DFT results

## hydroxylated α-quartz SiO2(0001) (9.7 geminal silanols/nm²), ordered monolayer of the aminosilane C15H36N2Si (O-H* + R-SiMe2(NMe2) → O-SiMe2R* + HNMe2, R = 11-aminoundecyl), grafting density 3.25 molecules/nm², 2 per simulation cell
rev-vdW-DF2 results
remark: not checked against measurements
monolayer formation energy per molecule from the uncoated substrate and the vapor (negative values favorable): -0.92 eV
monolayer formation energy per unit area from the uncoated surface and the gas (negative if favourable): -3.0 eV/nm²

## bare θ-TaN(0001), ending in Ta, ordered monolayer of the thiol C18H38S (R-SH → RS* + ½ H2, R = octadecyl), grafting density 4.48 molecules/nm², 1 per simulation cell
rev-vdW-DF2 results
remark: not checked against measurements; the uncoated surface has a lower, rebuilt form
monolayer formation energy per molecule from the uncoated substrate and the vapor (negative values favorable): -4.45 eV
monolayer formation energy per unit area from the uncoated surface and the gas (negative if favourable): -19.9 eV/nm²

## bare Mo(110), ordered monolayer of the alcohol C8H18O (R-OH → RO* + ½ H2, R = octyl), 4.77 molecules per nm², 1 per cell
BEEF-vdW on rev-vdW-DF2 geometries results
remark: not checked against measurements
monolayer formation energy per molecule from the uncoated substrate and the vapor (negative values favorable): -1.82 eV
work function of the surface without the monolayer: 4.79 eV

## bare MgO(100), ordered monolayer of the amine C8H19N (R-NH2 → RNH2*, R = octyl), 3.25 molecules per nm², 2 per cell
rev-vdW-DF2 results
remark: not checked against measurements
monolayer formation energy per molecule from the uncoated substrate and the vapor (negative values favorable): -1.19 eV
monolayer formation energy per unit area from the uncoated surface and the gas (negative if favourable): -3.9 eV/nm²